Q: What does DFT (PBEsol) give for RuB (P-6m2)?
A: The resistivity from phonons at 300 K (in the basal plane) is 4.730 μΩ cm, the resistivity from phonons at 300 K (along c) is 17.35 μΩ cm, the electron-phonon coupling constant λ is 0.222 and the electrons' mean free path at 300 K is 17.61 nm.

Q: What does PET-OMat-S (machine-learned potential) give for cubic Co4AlTa (F-43m)?
A: The formation energy is -0.26 eV/atom.

Q: What does r2SCAN meta-GGA give for hexagonal CoTiSi (P-62m) (+2.4% uniaxial deformation along [11-20]) (remark: without LO-TO splitting)?
A: The highest zone-center phonon is 450 cm-1.

Q: What does r2SCAN meta-GGA give for orthorhombic IrAgNiCo (Pmm2)?
A: The formation energy is 0.32 eV/atom.

Q: What does rev-vdW-DF2 give for rhombohedral VTa2C2 (R-3m)?
A: The density of states within about 0.2 eV of the Fermi level is 0.388 states/eV per atom.

Q: What does r2SCAN meta-GGA give for Sc2Si (P-62m) (on the lattice of Ti2Si)?
A: The density of states within about 0.2 eV of the Fermi level is 1.025 states/eV per atom.

Task: estimate the rev-vdW-DF2 result for trigonal Se (P3121).
Answer: lowest optical phonon at the zone centre (negative if imaginary) 122.1 cm⁻¹, mean lattice thermal conductivity at 300 K 2.649 W/(m K), lattice thermal conductivity across the c axis at 300 K 1.539 W/(m K), lattice thermal conductivity along the c axis at 300 K 4.870 W/(m K) and mean lattice thermal conductivity at 300 K with a single isotope of each element 2.702 W/(m K)
When it is measured, the thermal conductivity is 0.02 W/(cm K) (hexagonal, 300 K), the thermal conductivity is 1.31 W/(m K) (gray (trigonal), in the basal plane, 298 K) and the thermal conductivity is 4.52 W/(m K) (gray (trigonal), along c, 298 K).

Q: What does revTPSS give for rhombohedral NbAu3S3Te (R3m)?
A: The hole mass (harmonic mean over directions) is 0.481 m_e.